When 2H-WS$_{2}$ (P63/mmc) with a substitutional Cl_S density of 7.7×10²⁰ cm⁻³ (2.08% of the S sublattice) (layered bulk, q = 0 dopants in a periodic supercell, cell fixed at the host r2SCAN+rVV10 lattice, dopant site 3m, spin-orbit coupling not included) is calculated with r2SCAN on r2SCAN+rVV10 geometries (remark: the same calculation in HSE06 missed its lab check; another form is close in energy, and other methods may prefer it; the sampled k-points may miss some valleys), the optical effective mass (undoped host with as many electrons in jellium) is 0.621 m_e and the unscreened plasma energy (undoped host with as many electrons in jellium) is 1.30 eV. When SrTiO$_{3}$ in the cubic Pm-3m structure with 6.25% of the Ti atoms replaced by Sb (1.0×10²¹ cm⁻³) (periodic dopants in charge state q = 0, undoped lattice parameters from r2SCAN, w/o SOC) is calculated with LAK on r2SCAN geometries (remark: the same calculation in HSE06 missed its lab check; forms that distort the whole host were lower), the optical effective mass (undoped host with as many electrons in rigid bands) is 0.769 m_e and the unscreened plasma energy (undoped host with as many electrons in rigid bands) is 1.37 eV. When BAs (F-43m) with S on 1.56% of the As sites (5.7×10²⁰ cm⁻³) (periodic array of neutral dopants, at the undoped r2SCAN lattice, no spin-orbit coupling) is calculated with LAK on r2SCAN geometries (remark: the same calculation in HSE06 missed its lab check), the optical effective mass (undoped host with as many electrons in rigid bands) is 0.335 m_e and the unscreened plasma energy (undoped host with as many electrons in rigid bands) is 1.53 eV. We ran LAK on r2SCAN geometries on Be-doped 4H-SiC (P6₃mc, 1.3×10²¹ cm⁻³, 2.78% of Si sites substituted) (uncharged dopants in a regular array, each on a hexagonal site next to 4 carbon atoms, r2SCAN lattice as before doping, 3m symmetry at the dopant, SOC ignored) (remark: the same calculation in HSE06 missed its lab check; another form is close in energy, and other methods may prefer it) and found that its optical effective mass (undoped host with as many holes in rigid bands) is 1.12 m_e and its unscreened plasma energy (undoped host with as many holes in rigid bands) is 1.82 eV. We ran TASK on r2SCAN+rVV10 geometries on 2H-MoSe$_{2}$ (P63/mmc) containing 2.0×10²¹ cm⁻³ substitutional Sb_Se defects (6.25% of Se sites) (bulk layered host at its undoped r2SCAN+rVV10 lattice constants, regularly spaced neutral dopants, without spin-orbit effects) (remark: the same calculation in HSE06 missed its lab check) and found that its optical effective mass (undoped host with as many holes in rigid bands) is 1.01 m_e and its unscreened plasma energy (undoped host with as many holes in rigid bands) is 1.66 eV. When InAlP2 (P-4m2) with Te on 3.12% of the P sites (6.8×10²⁰ cm⁻³) (ordered alloy, periodic array of neutral dopants, at the undoped r2SCAN lattice, no spin-orbit coupling) is calculated with LAK on r2SCAN geometries (remark: the same calculation in HSE06 missed its lab check; the sampled k-points may miss some valleys), the optical effective mass (undoped host with as many electrons in jellium) is 0.463 m_e and the unscreened plasma energy (undoped host with as many electrons in jellium) is 1.42 eV. We ran LAK on r2SCAN geometries on AlP (F-43m) with S on 1.56% of the P sites (3.8×10²⁰ cm⁻³) (periodic array of neutral dopants, at the undoped r2SCAN lattice, no spin-orbit coupling) (remark: the same calculation in HSE06 missed its lab check) and found that its optical effective mass (undoped host with as many electrons in rigid bands) is 0.419 m_e and its unscreened plasma energy (undoped host with as many electrons in rigid bands) is 1.12 eV. When Ga-site-doped GaP (F-43m) with 7.7×10²⁰ Si atoms per cm³ (3.12% of that sublattice) (periodic dopants in charge state q = 0, undoped lattice parameters from r2SCAN, w/o SOC) is calculated with r²SCAN (remark: the same calculation in HSE06 missed its lab check), the optical effective mass (undoped host with as many electrons in rigid bands) is 0.420 m_e and the unscreened plasma energy (undoped host with as many electrons in rigid bands) is 1.59 eV. When SrTiO$_{3}$ in the cubic Pm-3m structure with 12.5% of the Sr atoms replaced by La (2.1×10²¹ cm⁻³) (periodic dopants in charge state q = 0, undoped lattice parameters from r2SCAN, w/o SOC) is calculated with r²SCAN (remark: the same calculation in HSE06 missed its lab check; forms that distort the whole host were lower), the optical effective mass (undoped host with as many electrons in rigid bands) is 0.783 m_e and the unscreened plasma energy (undoped host with as many electrons in rigid bands) is 1.92 eV. When Si-doped GaP (F-43m, 6.25% of Ga sites substituted, 1.5×10²¹ cm⁻³) (periodic dopants in charge state q = 0, undoped lattice parameters from r2SCAN, w/o SOC) is calculated with TASK on r2SCAN geometries (remark: the same calculation in HSE06 missed its lab check), the optical effective mass (undoped host with as many electrons in rigid bands) is 0.399 m_e and the unscreened plasma energy (undoped host with as many electrons in rigid bands) is 2.31 eV. We ran LAK on r2SCAN geometries on Sn-substituted α-Ga$_{2}$O$_{3}$ (R-3c) ([Sn] = 1.3×10²¹ cm⁻³, 3.12% of Ga sites) (periodic dopants in charge state q = 0, undoped lattice parameters from r2SCAN, w/o SOC) (remark: the same calculation in HSE06 missed its lab check) and found that its optical effective mass (undoped host with as many electrons in rigid bands) is 0.438 m_e and its unscreened plasma energy (undoped host with as many electrons in rigid bands) is 2.02 eV. We ran r2SCAN on r2SCAN+rVV10 geometries on 2H-MoSe$_{2}$ (P63/mmc) with a substitutional Re_Mo density of 6.7×10²⁰ cm⁻³ (4.17% of the Mo sublattice) (bulk layered host at its undoped r2SCAN+rVV10 lattice constants, regularly spaced neutral dopants, without spin-orbit effects) (remark: the same calculation in HSE06 missed its lab check) and found that its optical effective mass (undoped host with as many electrons in rigid bands) is 0.677 m_e and its unscreened plasma energy (undoped host with as many electrons in rigid bands) is 1.17 eV. We ran r2SCAN on r2SCAN+rVV10 geometries on 2H-MoS$_{2}$ (P63/mmc) containing 2.3×10²¹ cm⁻³ substitutional Ti_Mo defects (12.5% of Mo sites) (bulk layered host at its undoped r2SCAN+rVV10 lattice constants, regularly spaced neutral dopants, without spin-orbit effects) (remark: the same calculation in HSE06 missed its lab check) and found that its optical effective mass (undoped host with as many holes in rigid bands) is 1.08 m_e and its unscreened plasma energy (undoped host with as many holes in rigid bands) is 2.42 eV. We ran HSE06 on r2SCAN geometries on Si3Ge (P-4m2) with As on 1.04% of the Si sites (3.8×10²⁰ cm⁻³) (ordered alloy, periodic array of neutral dopants, site beside 2 Si and 2 Ge, at the undoped r2SCAN lattice, site symmetry mm2, no spin-orbit coupling) (remark: this method missed its lab check; another form is close in energy, and other methods may prefer it; the sampled k-points may miss some valleys) and found that its optical effective mass (undoped host with as many electrons in jellium) is 0.419 m_e and its unscreened plasma energy (undoped host with as many electrons in jellium) is 1.11 eV. When Mg-doped AlP (F-43m, 6.25% of Al sites substituted, 1.5×10²¹ cm⁻³) (periodic dopants in charge state q = 0, undoped lattice parameters from r2SCAN, w/o SOC) is calculated with LAK on r2SCAN geometries (remark: the same calculation in HSE06 missed its lab check), the optical effective mass (undoped host with as many holes in rigid bands) is 0.692 m_e and the unscreened plasma energy (undoped host with as many holes in rigid bands) is 1.74 eV. When Zn-doped AlSb (F-43m, 6.25% of Al sites substituted, 1.1×10²¹ cm⁻³) (periodic doping, neutral charge state, lattice vectors held at pristine r2SCAN+rVV10 values, SOC off) is calculated with r²SCAN (remark: the same calculation in HSE06 missed its lab check), the optical effective mass (undoped host with as many holes in rigid bands) is 0.443 m_e and the unscreened plasma energy (undoped host with as many holes in rigid bands) is 1.83 eV. We ran LAK on r2SCAN geometries on Al-site-doped AlAs (F-43m) with 3.4×10²⁰ Be atoms per cm³ (1.56% of that sublattice) (periodic dopants in charge state q = 0, undoped lattice parameters from r2SCAN, w/o SOC) (remark: the same calculation in HSE06 missed its lab check) and found that its optical effective mass (undoped host with as many holes in rigid bands) is 0.553 m_e and its unscreened plasma energy (undoped host with as many holes in rigid bands) is 0.923 eV. When 2H-MoTe$_{2}$ (P63/mmc) with a substitutional Br_Te density of 4.1×10²⁰ cm⁻³ (1.56% of the Te sublattice) (layered bulk, q = 0 dopants in a periodic supercell, cell fixed at the host r2SCAN+rVV10 lattice, dopant site 3m, spin-orbit coupling not included) is calculated with r2SCAN on r2SCAN+rVV10 geometries (remark: the same calculation in HSE06 missed its lab check; another form is close in energy, and other methods may prefer it), the optical effective mass (undoped host with as many electrons in rigid bands) is 0.586 m_e and the unscreened plasma energy (undoped host with as many electrons in rigid bands) is 0.977 eV. When InAlP2 (P-4m2) with Si on 6.25% of the In sites (6.8×10²⁰ cm⁻³) (ordered alloy, periodic array of neutral dopants, at the undoped r2SCAN lattice, no spin-orbit coupling) is calculated with r²SCAN (remark: the same calculation in HSE06 missed its lab check), the optical effective mass (undoped host with as many electrons in rigid bands) is 0.429 m_e and the unscreened plasma energy (undoped host with as many electrons in rigid bands) is 1.48 eV. We ran TASK on r2SCAN geometries on Si3Ge (P-4m2) with Ga on 1.56% of the Ge sites (1.9×10²⁰ cm⁻³) (ordered alloy, periodic array of neutral dopants, at the undoped r2SCAN lattice, no spin-orbit coupling) (remark: the same calculation in HSE06 missed its lab check) and found that its optical effective mass (undoped host with as many holes in rigid bands) is 0.286 m_e and its unscreened plasma energy (undoped host with as many holes in rigid bands) is 0.952 eV. We ran LAK on r2SCAN geometries on Be-doped BAs (F-43m, 6.25% of B sites substituted, 2.3×10²¹ cm⁻³) (periodic dopants in charge state q = 0, undoped lattice parameters from r2SCAN, w/o SOC) (remark: the same calculation in HSE06 missed its lab check) and found that its optical effective mass (undoped host with as many holes in rigid bands) is 0.388 m_e and its unscreened plasma energy (undoped host with as many holes in rigid bands) is 2.85 eV. We ran r²SCAN on InAlP$_{2}$ (P-4m2) with 1.56% Te substitution for P (3.4×10²⁰ cm⁻³) (ordered alloy, neutral dopants in a periodic supercell, undoped r2SCAN lattice parameters, without SOC) (remark: the same calculation in HSE06 missed its lab check) and found that its optical effective mass (undoped host with as many electrons in rigid bands) is 0.428 m_e and its unscreened plasma energy (undoped host with as many electrons in rigid bands) is 1.05 eV. We ran TASK on r2SCAN geometries on Sb-site-doped AlSb (F-43m) with 5.4×10²⁰ C atoms per cm³ (3.12% of that sublattice) (periodic doping, neutral charge state, lattice vectors held at pristine r2SCAN+rVV10 values, SOC off) (remark: the same calculation in HSE06 missed its lab check) and found that its optical effective mass (undoped host with as many holes in rigid bands) is 0.409 m_e and its unscreened plasma energy (undoped host with as many holes in rigid bands) is 1.34 eV.